| Formula | Space group | System | Method | Remark | Result |
|---|---|---|---|---|---|
| TiRh2Al | I4/mmm | (100) slab, 8.2 Å film | DFT-LDA | - | calculated E_g 0.00 eV |
| Mg3Cd3S4Te2 | P3m1 | I substitutional on Te (I_Te) (next to 1 Cd and 3 Mg), 1 in 8 | HSE | doubtful: the run may have ended in a false, metastable or unconverged electronic or spin state | calculated largest eigenvalue gap in the neighborhood of the Fermi level 0.689 eV; calculated gap between the highest occupied and lowest unoccupied levels 0.000 eV; net spin magnetisation per cell 0.000 Bohr magnetons; highest spin moment of any atom 0.000 Bohr magnetons |
| Hf2RePt | Cmmm | - | SCAN | - | electronic density of states near the Fermi level (within about 0.4 eV) 0.458 states/eV per atom |
| Fe4CoAl2 | R-3m | (0001) slab, 5.8 Å film | DFT-LDA | doubtful: it includes the strain energy of another functional's geometry | γ_surf 3.37 J/m^2 |
| BaSr2Mg3O6 | C2 | - | SevenNet-0 (machine-learned potential) | - | heat of formation -2.62 eV atom⁻¹ |
| LaZrSbO6 | P312 | (11-20) slab, 5.4 Å film | HSE12s | - | electron affinity (EA) 3.27 eV |
| CoNi2Te2 | Ibam | (010) surface, 20.7 Å film | HISS | - | calculated E_g 0.00 eV |
| Ba2HfO4 | I4/mmm | - | WC | - | calculated largest eigenvalue gap in the neighborhood of the Fermi level 3.461 eV; calculated gap between the highest occupied and lowest unoccupied levels 3.461 eV |
| FePtTe4 | P2/m | - | GGA-PBEsol | - | electronic density of states near the Fermi level (within about 0.4 eV) 0.690 states/eV per atom; DOS spin polarization near E_F -36.81 %; highest spin moment of any atom 0.803 Bohr magnetons |
| MgCr3Fe2O8 | R3m | neutral Fe vacancy (4-fold site), 28-atom cell, from the pure elements | GGA-PBEsol | doubtful: the cells may be in different spin or electronic states, so their differences needn't come from the stated change | formation enthalpy 0.86 eV |
| Ba2CoPtO6 | Fm-3m | Fe substitutional on Co (Fe_Co), 1 in 4 | r²SCAN | not the ground state; doubtful: the run may have ended in a false, metastable or unconverged electronic or spin state | ΔE_sub -1.70 eV |
| CuAl2Se4 | I-42m | (101) slab, 14.3 Å film | r2SCAN+SOC | - | calculated E_g 0.00 eV |
| In3Ga3P2Sb4 | Cm | Pb substitutional on In (Pb_In) (site 1 of 3), 1 in 9 | HSE12 | - | electronic density of states near the Fermi level (within about 0.4 eV) 0.103 states/eV per atom |
| Sc2Zr3Zn2 | R3m | (11-20) surface, 11.9 Å film | r2SCAN+SOC | - | electronic density of states near the Fermi level (within about 0.2 eV) 0.938 states/eV per atom |
| Ba3Cu2O5 | Immm | (010) surface, 8.1 Å film | BEEF-vdW | - | E_vac − E_F 3.47 eV |
| ordered Ta0.5Nb0.5VO3 | R3 | - | r²SCAN | - | lattice parameter a 5.135 Å; c-axis length 14.57 Å |